Calculated properties

CdCuO2 (R3m) was studied in DFT (PBE) (remark: doubtful), where its spin polarisation near the Fermi level equals -37.61 %.
Within MACE-MPA-0 (machine-learned potential), Sr₂ScNbO₆ (#38) is found to have a bulk modulus of 123 GPa.
PtNi3Si4 (Pm) (-1.5% biaxial strain in the (100) plane) was studied in SCAN, where its density of states within about 0.2 eV of the Fermi level equals 0.276 states/eV per atom.
LaTaN₂O (#69) (-2% uniaxial strain along [010]) was studied in r2SCAN meta-GGA, where its energy relative to the unstrained cell equals 5.642 meV/atom and its uniaxial stress, positive in tension equals -6.754 GPa.